Calculated properties

1. hydroxylated α-Al2O3 (0001) facet with bridge-bonded OH at a surface concentration of 15.3/nm², C atom (in C2H5Al; bonded to 3 H and Al) of the adsorbed product of the step O-AlMe2* + O → O-AlMe(CH2)* + OH (earlier: AlMe3 monomer binds at O-H and loses Me as CH4), 0.73 nm⁻² coverage: PBEsol ΔSCF on r2SCAN+rVV10 geometries (remark: its lab check passed, but had no case like this; the product may have lower forms) C 1s core ionization energy (relative to the vacuum level of the surface with no adsorbate, calibrated using one experimental peak) 287.69 eV
2. surface-hydroxylated m-ZrO2(001) (7.5 OH_br/nm²), C atom (in C6H16HfN2; bonded to 3 H and C; C-C 1.53 Å) of the adsorbed product of the step O-H* + O-Hf(NEtMe)3* → (O)2Hf(NEtMe)2* + HNEtMe (earlier: Hf(NEtMe)4 binds at O-H and loses NEtMe as HNEtMe), 0.93 nm⁻² coverage: HSE06 ΔSCF on r2SCAN+rVV10 geometries (remark: its lab check passed, but had no case like this; the product may have lower forms) C 1s core ionization energy (relative to the vacuum level of the surface with no adsorbate, calibrated using one experimental peak) 289.44 eV
3. SiO2(101) (α-cristobalite, OSiMe3: 2.4 nm⁻², OH: 2.4 nm⁻²), C atom (in a molecule with no bond to the surface; bonded to 2 H, O and C; one of 3 alike) of intact adsorbed (3-aminopropyl)triethoxysilane, 0.61 nm⁻² coverage: HSE06 ΔSCF on r2SCAN+rVV10 geometries (remark: its lab check passed, but had no case like this; one of several forms of this termination) C 1s core ionization energy (relative to the vacuum level of the surface with no adsorbate, calibrated using one experimental peak) 291.60 eV
4. fluorinated monoclinic HfO2(-111), with 18.3 F per nm², C atom (bonded to 3 H, and to Hf of the surface) of intact adsorbed InMe3, coverage 0.76 per nm²: PBEsol ΔSCF on r2SCAN+rVV10 geometries (remark: its lab check passed, but had no case like this; the surface is metastable, as it has a lower form; partly dissociated, with a bond stretched by over 18%; at best metastable, as a reacted form is lower; a bond of the surface opens) C 1s core ionization energy (relative to the vacuum level of the surface with no adsorbate, calibrated using one experimental peak) 289.95 eV
5. uncovered (111) face of aluminum, C atom (in C6H18N3Sn; bonded to 3 H and N; one of 6 alike) of reacted Sn(NMe2)4 (split into C6H18N3Sn (on Al) and C2H6N (on Al)), 0.91 nm⁻² coverage: RPBE ΔSCF on r2SCAN+rVV10 geometries (remark: its lab check passed, but had no case like this; other products may be lower) C 1s core-level binding energy relative to EF (calibrated against one experimental peak) 285.42 eV
6. uncovered (0001) face of ruthenium, C atom (bonded to H, 2 C and Zr, and to Ru of the surface) of intact adsorbed ZrCp(NMe2)3, 0.99 nm⁻² coverage: r2SCAN ΔSCF on r2SCAN+rVV10 geometries (remark: its lab check passed, but had no case like this; partly dissociated, with a bond stretched by over 18%) C 1s core-level binding energy relative to EF (calibrated against one experimental peak) 284.45 eV
7. β-Si3N4 (0001) surface without adsorbates, C atom (in C4H9Si; bonded to 3 H and Si) of reacted SiMe4 (split into C4H9Si (on Si) and 3 × H (on N)), 0.67 nm⁻² coverage: r2SCAN ΔSCF on r2SCAN+rVV10 geometries (remark: its lab check passed, but had no case like this; the surface is metastable, as it has a lower form; other products may be lower) C 1s core ionization energy (relative to the vacuum level of the surface with no adsorbate, calibrated using one experimental peak) 289.82 eV
8. metal-insulator-metal stack of monoclinic (010) HfO2 with (001) TiN electrodes and an additional oxygen dose of 7.5 × 10¹⁴ atoms/cm², added C atom (bonded to 1 O at 1.36 Å, 1 N at 1.42 Å and 2 Ti at 2.08 to 2.17 Å; 1.0 Å outside the electrode's outer plane) at C on O's site (1.0 Å outside the electrode's outer plane) in a stack: r2SCAN ΔSCF (remark: atoms' shifts narrowly missed their lab check; one small model of the interface; includes a wider rearrangement of the stack; atoms move off their sites; the oxide's binding energies are probably too high) Fermi-level-referenced C 1s binding energy (calibrated with one measured line) 284.83 eV
9. bare Ge(100) in the p(2×2) buckled-dimer reconstruction, C atom (bonded to 3 H and N; one of 6 alike) of intact adsorbed HfCp(NMe2)3, 0.78 nm⁻² coverage: r2SCAN ΔSCF on r2SCAN+rVV10 geometries (remark: its lab check passed, but had no case like this; partly dissociated, with a bond stretched by over 18%) C 1s core ionization energy (relative to the vacuum level of the surface with no adsorbate, calibrated using one experimental peak) 290.52 eV
10. hydroxylated wurtzite ZnO(10-10) with 3.0 on-top OH, 3.0 μ-OH and 3.0 H2O per square nanometre, C atom (in C2H5S; bonded to 2 H, C and S) of reacted EtSH (split into C2H5S (on Zn) and H2O (with OH from the slab, with no bond to the surface)), 0.75 nm⁻² coverage: PBEsol ΔSCF on r2SCAN+rVV10 geometries (remark: its lab check passed, but had no case like this; other products may be lower) C 1s core ionization energy (relative to the vacuum level of the surface with no adsorbate, calibrated using one experimental peak) 289.67 eV
11. a-InGaZnO4 functionalized with OH at 6.9 groups/nm², C atom (bonded to N and 3 C; C-N 1.47 Å, C-C 1.53 Å) of intact adsorbed SiH2(NHtBu)2, 0.43 nm⁻² coverage: HSE06 ΔSCF on r2SCAN+rVV10 geometries (remark: its lab check passed, but had no case like this; one small patch, and a learned potential made the glass; the surface is metastable, as it has a lower form; a bond of the surface opens) C 1s core ionization energy (relative to the vacuum level of the surface with no adsorbate, calibrated using one experimental peak) 290.60 eV
12. uncovered (111) face of copper, C atom (bonded to H, O and 2 C; C-O 1.42 Å, C-C 1.52 Å) of intact adsorbed Ti(OiPr)4, 0.67 nm⁻² coverage: r2SCAN ΔSCF on r2SCAN+rVV10 geometries (remark: its lab check passed, but had no case like this; the hole is probably overscreened in this small cell; a charge-transfer final state, so the main line may lie higher) C 1s core-level binding energy relative to EF (calibrated against one experimental peak) 287.95 eV
13. clean cubic TaN(100) in a distorted geometry, C atom (bonded to 3 H and C; one of 8 alike) of intact adsorbed Ti(OiPr)4, 0.65 nm⁻² coverage: PBEsol ΔSCF on r2SCAN+rVV10 geometries (remark: its lab check passed, but had no case like this; the thin slab distorts; the surface is metastable, as it has a lower form; the slab is probably too thin, so it may be 0.4 eV off; the hole is probably overscreened in this small cell) C 1s core-level binding energy relative to EF (calibrated against one experimental peak) 285.60 eV
14. hydrogen-terminated silicon (111) with one hydrogen atom on each outermost silicon atom, C atom (in C2H2F3O2; bonded to 3 F and C) of reacted CF3COOH (turned into C2H2F3O2 (with H from the slab, on Si)), 0.87 nm⁻² coverage: r2SCAN ΔSCF on r2SCAN+rVV10 geometries (remark: other products may be lower) C 1s core ionization energy (relative to the vacuum level of the surface with no adsorbate, calibrated using one experimental peak) 297.03 eV
15. O-covered Mo(110) (0.50 ML, threefold sites, 2×1), C atom (in C4H10N; bonded to 3 H and C; C-C 1.51 Å) of reacted Hf(NEt2)4 (split into C12H30HfN3 (on O) and C4H10N (on Mo)), 0.55 nm⁻² coverage: RPBE ΔSCF on r2SCAN+rVV10 geometries (remark: its lab check passed, but had no case like this; other products may be lower) C 1s core-level binding energy relative to EF (calibrated against one experimental peak) 284.49 eV
16. clean (0001) surface of hexagonal La2O3, C atom (bonded to 2 H, C and S) of intact adsorbed EtSH, 0.83 nm⁻² coverage: r2SCAN ΔSCF on r2SCAN+rVV10 geometries (remark: its lab check passed, but had no case like this; at best metastable, as a reacted form is lower; a little less sure, as it converged slowly) C 1s core ionization energy (relative to the vacuum level of the surface with no adsorbate, calibrated using one experimental peak) 290.64 eV
17. uncovered (110) face of tantalum, C atom (in C2H5Zn; bonded to 2 H, C and Zn) of reacted ZnEt2 (split into C2H5Zn (on Ta) and C2H5 (on Ta)), 0.81 nm⁻² coverage: r2SCAN ΔSCF on r2SCAN+rVV10 geometries (remark: its lab check passed, but had no case like this; other products may be lower; a charge-transfer final state, so the main line may lie higher) C 1s core-level binding energy relative to EF (calibrated against one experimental peak) 283.06 eV
18. hydroxyl-covered anatase TiO2(001) with a terminal OH density of 4.7 × 10¹⁴ cm⁻², C atom (in C4H11O3Ti; bonded to 3 H and C; one of 2 alike) of the adsorbed product of the step O-Ti(OEt)3* + H2O → O-Ti(OH)(OEt)2* + EtOH (earlier: Ti(OEt)4 monomer binds at O-H and loses OEt as EtOH), 0.78 nm⁻² coverage: r2SCAN ΔSCF on r2SCAN+rVV10 geometries (remark: its lab check passed, but had no case like this; the real surface's full reconstruction is left out; the product may have lower forms) C 1s core ionization energy (relative to the vacuum level of the surface with no adsorbate, calibrated using one experimental peak) 289.93 eV
19. AlN(0001), with three F for every four top Al atoms, C atom (bonded to N and Al of the surface) of reacted CF2 (split into C (on Al and N) and 2 × F (on Al)), coverage 1.00 per nm²: HSE06 ΔSCF on r2SCAN+rVV10 geometries (remark: its lab check passed, but had no case like this; the slab has an unscreened polarization field; the slab's own field lowers the top's lines by roughly 0.55 eV against the substrate's; other products may be lower; less sure, as electrons probably drifted into a level that the hole pulls down) C 1s core ionization energy (relative to the vacuum level of the surface with no adsorbate, calibrated using one experimental peak) 293.24 eV